Calculated properties

MgPtPdAg (Pmmm, No. 47), Pd$_\text{Pt}^{×}$, 32-atom supercell, elemental reference states | SOGGA11 (remark: doubtful: it includes the strain energy of another functional's geometry) | ΔE$_{f}$: 0.1 eV
BaZnIn$_{3}$ (I4mm, No. 107), In$_\text{Ba}^{×}$, 25-atom supercell, elemental reference states | DFT-LDA (remark: doubtful: it includes the strain energy of another functional's geometry) | ΔE$_{f}$: 3.0 eV
ordered Cd$_{0.4}$Zn$_{0.6}$S$_{0.4}$Te$_{0.6}$ (R3m, No. 160), V$_\text{S}^{×}$ (next to 1 Cd and 3 Zn), 30-atom supercell, elemental reference states | PBEsol+D3 (remark: doubtful: it includes the strain energy of another functional's geometry) | ΔE$_{f}$: 3.2 eV
TaNb$_{6}$ (I4/mmm, No. 139), V$_\text{Ta}^{×}$, in the tantalum-rich limit, using a cell of 35 atoms | GGA-PBEsol | ΔE$_{f}$: 3.0 eV